Simulation summary

GGA-PBEsol gives an isolated Si adatom on Cu(100) (remark: the same calculation in r2SCAN+rVV10 missed its lab check on barriers) an Ea for hopping along the fast-diffusion direction of 0.948 eV and an adatom–surface atom exchange barrier, Eex of 0.622 eV.
GGA-PBEsol predicts that the Mo monomer on a monolayer of Ag strained pseudomorphically to Ru(0001) (remark: not checked against measurements; the added element's arrangement is assumed) has an Ea for hopping along the fast-diffusion direction of 0.026 eV.